Relaxed structures from a DFT study of a free-standing (111) film of 5 cation layers cut from polar orthorhombic (Pca21) Hf0.5Zr0.5O2; polar axis c, Hf and Zr in alternate planes, with 2 H2O taken up on each face and 1 × (H⁺ taken off on the positive face and H⁺ added on the negative face) per 45 Å² cell

They can include metastable forms, forms that only their symmetry keeps from distorting, and reference structures, such as a clean host or a free molecule. Many lattices were held, and may come from another functional. Learned potentials proposed many of the starting structures, and made any amorphous part.

A film (8 H, 10 Hf, 44 O and 10 Zr atoms), relaxed in r2SCAN+rVV10:
72
Lattice="7.1419 0 0 3.5415 6.3552 0 0 0 30.7" pbc="T T F"
H 8.787 3.799 7.016
H 5.896 4.012 7.044
O 8.239 3.321 7.645
H 5.018 6.216 7.553
O 5.721 4.666 7.728
O 0.846 0.359 8.12
O 8.839 5.824 8.299
O 3.738 2.665 8.498
Zr 3.551 4.837 9.016
Zr 1.874 1.895 9.149
Hf 7.258 4.619 9.208
Hf 5.245 1.321 9.295
O 6.831 2.582 9.461
O 3.371 0.314 9.745
O 9.162 3.805 10.081
O 5.065 4.737 10.267
O 6.43 0.052 10.448
O 4.587 2.076 11.144
O 1.625 1.465 11.196
O 7.274 4.661 11.461
Zr 3.477 0.447 11.947
Zr 5.395 3.727 12.061
Hf 8.84 3.384 12.18
Hf 7.207 0.255 12.281
O 3.36 4.523 12.41
O 6.979 2.312 12.767
O 5.479 5.783 12.959
O 5.181 0.224 13.058
O 2.842 2.03 13.34
O 8.168 4.099 14.08
O 5.172 3.446 14.171
O 7.269 0.308 14.503
Zr 7.037 2.479 14.914
Zr 8.928 5.736 15.012
Hf 5.24 5.371 15.104
O 3.373 0.167 15.248
Hf 3.593 2.27 15.199
O 3.381 4.315 15.723
O 5.448 1.452 15.886
O 1.605 2.224 15.999
O 6.433 4.066 16.28
O 4.63 6.074 17.036
O 8.733 5.481 17.127
O 3.665 2.314 17.447
Zr 3.452 4.479 17.855
Zr 1.789 1.393 17.956
Hf 5.232 1.048 18.052
O 6.928 2.168 18.154
Hf 7.151 4.287 18.152
O 6.922 6.319 18.663
O 8.982 3.487 18.831
O 5.177 4.173 18.948
O 10.033 6.086 19.197
O 4.619 1.71 20.002
O 1.654 1.189 20.069
O 7.236 4.393 20.454
Zr 3.41 0.145 20.803
Zr 5.33 3.433 20.915
Hf 7.113 0.01 21.041
Hf 8.732 3.039 21.042
O 3.322 4.145 21.14
O 6.864 2.011 21.455
O 5.289 5.589 21.676
O 8.752 6.211 21.994
O 2.849 1.698 22.239
H 8.612 5.369 22.52
H 3.47 2.008 22.905
O 8.215 3.85 22.965
O 5.552 3.497 23.229
H 6.555 3.474 23.277
H 5.341 4.44 23.328
H 8.763 3.527 23.684
